Task: estimate the r2SCAN+rVV10 result for Ta_Hf in MnHfF6 (Fm-3m) (on 1 of 4 sublattice sites) (remark: doubtful: the run may have ended in a false, metastable or unconverged electronic or spin state).
Answer: substitution energy 4.56 eV

Task: estimate the PBEsol result for As_P in Ba4GeP (P4/mmm) (on 1 of 4 sublattice sites).
Answer: density of states within about 0.4 eV of the Fermi level 0.643 states/eV per atom

Q: What does r2SCAN give for neutral V_Cd in Rb2CdSnTe4 (I-42m) (32-atom supercell, referenced to the pure elements)?
A: The defect formation energy is 3.14 eV.

Task: estimate the MACE-MPA-0 (machine-learned potential) result for KIBr (C2/m).
Answer: bulk modulus 10 GPa

Q: What does r2SCAN give for P substituting for N (next to 3 W and 3 Y) in YWN2 (Pnma) (1 in 16)?
A: The lattice constant a is 5.767 Å, the lattice constant b is 3.232 Å, the lattice constant c is 10.62 Å, the mean distance from the doped site to its 6 nearest neighbours is 2.439 Å and the change in volume per atom is 3.361 %.

Q: What does PBEsol give for CsMgTlCl6 (P312)?
A: The lowest optical phonon at the zone centre (negative if imaginary) is 44.97 cm⁻¹.

Task: estimate the SevenNet-l3i5+D3(BJ) (machine-learned potential) result for copper(II) tantalate (CuTa2O6) (Imm2).
Answer: energy of formation -2.24 eV/atom

Q: What does PBEsol give for Sr6TeS4Se (C2/m)?
A: The hole mass (harmonic mean over directions) is 0.482 m_e and the energy of mixing from Sr6S5Se and Sr6Te5Se in the C2/m structure is 26.23 meV/atom.